Crystal & System & Theory & Remark & C_Q(⁷¹Ga) [MHz] \\
\hline
low-density amorphous InGaZnO₄ (5.24 g/cm³) & Ga atom (bonded to 4 O at 1.81 to 1.89 Å) (the 2nd highest in coupling of 3 such), non-defective cell, melt-quench realization 1 & HSE06 on r2SCAN geometries & such values missed their lab check; a learned potential made the glass & 14.5 \\